Formula, Symmetry, Method, Remark, Result
AgMgInF6, P42nm, DFT-r2SCAN, -, electronic permittivity 2.34; ionic permittivity 3.73; refractive index 1.53; birefringence 0.031; reflectance below the gap 0.044; electronic polarisability 9.20 Å³ per formula unit
monoclinic Ba5V5O14, "C2/m, monoclinic", PBEsol+U, has imaginary modes, electronic permittivity 10.1; refractive index 3.18; birefringence 0.445; reflectance below the gap 0.272; electronic polarisability 61.5 Å³ per formula unit; highest polar longitudinal frequency 906 cm-1
post-aragonite strontium carbonate, -, DFT-r2SCAN, -, hole Frohlich coupling 8.46; mean longitudinal polar phonon 40 meV
marcasite-type osmium diantimonide, -, DFT-r2SCAN, -, highest phonon frequency 238 cm-1; highest longitudinal phonon frequency at gamma 238 cm-1; mean phonon frequency 155 cm-1; Debye temperature of the mean phonon frequency 298 K; widest phonon gap 0 cm-1; zero point energy 28.9 meV/atom
rhombohedral MgSc2HfS6, "R3, rhombohedral", DFT-r2SCAN, -, strongest infrared line 266 cm-1; strongest infrared line's intensity 2312 km/mol; total infrared intensity 8284 km/mol; highest polar longitudinal frequency 396 cm-1
tetragonal MnGaGe, "P4/nmm, tetragonal", DFT-PBEsol, -, resistivity at 300 K (a) 100 μΩ cm; resistivity at 300 K (c) 68 μΩ cm
monoclinic Bi2FeSnO6, "P21/c, monoclinic", r²SCAN+U and HSE06, -, highest polar longitudinal frequency 616 cm-1
orthorhombic KFe2Se3, "Cmcm, orthorhombic", r²SCAN and HSE06, -, electronic permittivity 6.12; ionic permittivity 5.36; refractive index 2.47; birefringence 0.589; reflectance below the gap 0.180; electronic polarisability 23.5 Å³ per formula unit